DFT results

rhombohedral Lu$_2$Mg$_2$Co$_{15}$ (R$\bar{3}$m) was studied in r²SCAN, where its enthalpy of formation equals 0.0 eV atom⁻¹. Y4AsP3 (R-3m) was studied in r2SCANh, where its enthalpy of formation equals -1.9 eV atom⁻¹.